DFT results

* AlN(10-10) surface with each top-layer Al capped by one NH2 and each top-layer N by one H, band of the N-H stretch of hydrogen-bonded NH2 bonded to Al (one mode per cell) at the reacting site after the step N-H* + SiMe3(NMe2) → N-SiMe3* + HNMe2, simulation cell of 0.9 nm²: r2SCAN+rVV10 (remark: the product may have lower forms) bond length averaged over the stretching bonds 1.017 Å, bond-parallel Cartesian force constant k∥ between the two bonded atoms 39.6 eV/Å², length of the H···N hydrogen bond 2.18 Å
* a-SiO2 (4.1 OH/nm²), band of the antisymmetric N-C stretch of CH3 bonded to N (mixed with the rock of CH3 bonded to N; one mode per cell) at the reacting site after the step O-H* + O-Hf(C5H5)(NMe2)2* → (O)2Hf(C5H5)(NMe2)* + HNMe2 (earlier: HfCp(NMe2)3 binds at O-H and loses NMe2 as HNMe2), simulation cell of 1.5 nm²: rev-vdW-DF2 (remark: one small patch, and a learned potential made the glass; the product may have lower forms) bond length averaged over the stretching bonds 1.470 Å
* hydroxylated α-Al2O3(0001) surface with 15.3 bridging OH groups per nm², band of the Si-N stretch of N bonded to two C and Si (one mode per cell) at the reacting site after the step O-H* + SiMe2(NMe2)2 → O-SiMe2(NMe2)* + HNMe2, simulation cell of 1.4 nm²: r2SCAN+rVV10 (remark: the product may have lower forms) bond length averaged over the stretching bonds 1.760 Å, bond-parallel Cartesian force constant k∥ between the two bonded atoms 16.2 eV/Å², weight of the assigned motion in the band 22 %
* 2×1-reconstructed (100) face of silicon with each row consisting of identically oriented OH–Si–Si–H dimers, band of the Si-O stretch of OH bonded to Si (one mode per cell) at the reacting site after the step O-H* + Hf(NEtMe)4 → O-Hf(NEtMe)3* + HNEtMe, simulation cell of 1.2 nm²: r2SCAN+rVV10 (remark: the product may have lower forms) bond length averaged over the stretching bonds 1.651 Å, bond-parallel Cartesian force constant k∥ between the two bonded atoms 24.4 eV/Å²